clean amorphous HfO2, tricarbonyl(trimethylenemethane)ruthenium adsorbed on a full inhibitor layer of butanethiol (bound by BuSH → C4H9S* + H*; 0.8 per nm²), 1.19 nm² cell
functional: transition-state theory on HSE06-D3(BJ)//r2SCAN+rVV10
remark: not checked against measurements; one patch of a glass that a learned potential made; with estimated vibrations
Arrhenius activation energy of molecular desorption (250 °C): 1.19 eV
log10 of the rate constant of molecular desorption in s⁻¹ (150 °C): 2.9
log10 of the rate constant of molecular desorption in s⁻¹ (250 °C): 5.6
log10 of the rate constant of molecular desorption in s⁻¹ (350 °C): 7.4